compound  space group  system  functional  result
Zn2Pt3O8  No. 10  temperature: 300  r²SCAN  phonon thermal conductivity κph in the direction where it is highest, from the Boltzmann equation with r2SCAN at room temperature 33.52 W/m-K; minimum over directions of the r2SCAN lattice thermal conductivity (LTC) at room temperature 8.27 W/m-K; κph anisotropy (most conductive over least conductive direction) at room temperature in r2SCAN 4.1; average LTC at room temperature excluding isotope scattering, from r2SCAN Boltzmann transport calculations 25.15 W/m-K; mode-averaged phonon linewidth normalized by frequency at room temperature with the r2SCAN meta-GGA 0.9 %; 4ph scattering rate Γ_4ph normalised by the total rate for heat-carrying modes at room temperature (BTE with r2SCAN force constants) 7 %
Sc2WN4  Fd-3m  temperature: 300, grain: 50  r²SCAN  phonon thermal conductivity κph in the direction where it is highest, from the Boltzmann equation with r2SCAN at room temperature 19.19 W/m-K; smallest eigenvalue of the κL tensor at room temperature (r2SCAN-BTE) 19.19 W/m-K; ratio of maximum to minimum directional lattice thermal conductivity at room temperature from the Boltzmann transport equation with the r2SCAN functional 1.00; average LTC at room temperature excluding isotope scattering, from r2SCAN Boltzmann transport calculations 19.27 W/m-K; average phonon linewidth-to-frequency ratio at room temperature from the Boltzmann transport equation with r2SCAN 1.5 %; off-diagonal fraction κOD/κL at room temperature (BTE, r2SCAN) 2 %
MgSc2S4  No. 164  temperature: 300  r²SCAN  phonon thermal conductivity κph in the direction where it is highest, from the Boltzmann equation with r2SCAN at room temperature 8.51 W/m-K; average LTC at room temperature excluding isotope scattering, from r2SCAN Boltzmann transport calculations 7.65 W/m-K; 4ph scattering rate Γ_4ph normalised by the total rate for heat-carrying modes at room temperature (BTE with r2SCAN force constants) 5 %; Λ at κ_cum/κL = 0.5 (r2SCAN phonon BTE, 300 K) 67.3 nm
ZrSn2O6  No. 65  temperature: 300, grain: 20  r²SCAN  phonon thermal conductivity κph in the direction where it is highest, from the Boltzmann equation with r2SCAN at room temperature 33.24 W/m-K; average LTC at room temperature excluding isotope scattering, from r2SCAN Boltzmann transport calculations 25.71 W/m-K; 4ph scattering rate Γ_4ph normalised by the total rate for heat-carrying modes at room temperature (BTE with r2SCAN force constants) 5 %; Λ at κ_cum/κL = 0.5 (r2SCAN phonon BTE, 300 K) 56.3 nm
PbMgGe2O6  C2/c  temperature: 300  r²SCAN  phonon thermal conductivity κph in the direction where it is highest, from the Boltzmann equation with r2SCAN at room temperature 3.68 W/m-K; average LTC at room temperature excluding isotope scattering, from r2SCAN Boltzmann transport calculations 3.31 W/m-K; mode-averaged phonon linewidth normalized by frequency at room temperature with the r2SCAN meta-GGA 2.4 %; r2SCAN coherence fraction κC/(κP + κC) at room temperature 14 %; 4ph scattering rate Γ_4ph normalised by the total rate for heat-carrying modes at room temperature (BTE with r2SCAN force constants) 7 %; Λ at κ_cum/κL = 0.5 (r2SCAN phonon BTE, 300 K) 38.2 nm
half-Heusler TiIrAs  F-43m  temperature: 300  r²SCAN  phonon thermal conductivity κph in the direction where it is highest, from the Boltzmann equation with r2SCAN at room temperature 25.08 W/m-K; smallest eigenvalue of the κL tensor at room temperature (r2SCAN-BTE) 25.08 W/m-K; ratio of maximum to minimum directional lattice thermal conductivity at room temperature from the Boltzmann transport equation with the r2SCAN functional 1.00; average LTC at room temperature excluding isotope scattering, from r2SCAN Boltzmann transport calculations 25.44 W/m-K; average phonon linewidth-to-frequency ratio at room temperature from the Boltzmann transport equation with r2SCAN 0.4 %; off-diagonal fraction κOD/κL at room temperature (BTE, r2SCAN) 0.0 %
BePdS2  No. 115  temperature: 300  r²SCAN  phonon thermal conductivity κph in the direction where it is highest, from the Boltzmann equation with r2SCAN at room temperature 46.43 W/m-K; smallest eigenvalue of the κL tensor at room temperature (r2SCAN-BTE) 15.43 W/m-K; ratio of maximum to minimum directional lattice thermal conductivity at room temperature from the Boltzmann transport equation with the r2SCAN functional 3.01; average LTC at room temperature excluding isotope scattering, from r2SCAN Boltzmann transport calculations 39.27 W/m-K; average phonon linewidth-to-frequency ratio at room temperature from the Boltzmann transport equation with r2SCAN 0.4 %; off-diagonal fraction κOD/κL at room temperature (BTE, r2SCAN) 0.0 %
marcasite-type OsP2  -  temperature: 300, grain: 50  r²SCAN  phonon thermal conductivity κph in the direction where it is highest, from the Boltzmann equation with r2SCAN at room temperature 40.39 W/m-K; smallest eigenvalue of the κL tensor at room temperature (r2SCAN-BTE) 37.72 W/m-K; ratio of maximum to minimum directional lattice thermal conductivity at room temperature from the Boltzmann transport equation with the r2SCAN functional 1.07; average LTC at room temperature excluding isotope scattering, from r2SCAN Boltzmann transport calculations 39.80 W/m-K; average phonon linewidth-to-frequency ratio at room temperature from the Boltzmann transport equation with r2SCAN 0.5 %; off-diagonal fraction κOD/κL at room temperature (BTE, r2SCAN) 0.0 %
PtGeSe  No. 198  temperature: 300  r²SCAN  phonon thermal conductivity κph in the direction where it is highest, from the Boltzmann equation with r2SCAN at room temperature 17.26 W/m-K; smallest eigenvalue of the κL tensor at room temperature (r2SCAN-BTE) 17.26 W/m-K; ratio of maximum to minimum directional lattice thermal conductivity at room temperature from the Boltzmann transport equation with the r2SCAN functional 1.00; average LTC at room temperature excluding isotope scattering, from r2SCAN Boltzmann transport calculations 17.91 W/m-K; average phonon linewidth-to-frequency ratio at room temperature from the Boltzmann transport equation with r2SCAN 0.3 %; off-diagonal fraction κOD/κL at room temperature (BTE, r2SCAN) 0.0 %
TiO2(B)  C2/m  temperature: 300  r²SCAN  phonon thermal conductivity κph in the direction where it is highest, from the Boltzmann equation with r2SCAN at room temperature 10.79 W/m-K; average LTC at room temperature excluding isotope scattering, from r2SCAN Boltzmann transport calculations 8.69 W/m-K; 4ph scattering rate Γ_4ph normalised by the total rate for heat-carrying modes at room temperature (BTE with r2SCAN force constants) 8 %; Λ at κ_cum/κL = 0.5 (r2SCAN phonon BTE, 300 K) 47.7 nm
KIrS2  No. 166  temperature: 300  r²SCAN  phonon thermal conductivity κph in the direction where it is highest, from the Boltzmann equation with r2SCAN at room temperature 18.86 W/m-K; minimum over directions of the r2SCAN lattice thermal conductivity (LTC) at room temperature 3.71 W/m-K; κph anisotropy (most conductive over least conductive direction) at room temperature in r2SCAN 5.1; average LTC at room temperature excluding isotope scattering, from r2SCAN Boltzmann transport calculations 14.01 W/m-K; mode-averaged phonon linewidth normalized by frequency at room temperature with the r2SCAN meta-GGA 0.8 %; off-diagonal fraction κOD/κL at room temperature (BTE, r2SCAN) 0.0 %
KIrSe2  No. 166  temperature: 300  r²SCAN  phonon thermal conductivity κph in the direction where it is highest, from the Boltzmann equation with r2SCAN at room temperature 8.59 W/m-K; average LTC at room temperature excluding isotope scattering, from r2SCAN Boltzmann transport calculations 6.58 W/m-K; 4ph scattering rate Γ_4ph normalised by the total rate for heat-carrying modes at room temperature (BTE with r2SCAN force constants) 9 %; Λ at κ_cum/κL = 0.5 (r2SCAN phonon BTE, 300 K) 27.4 nm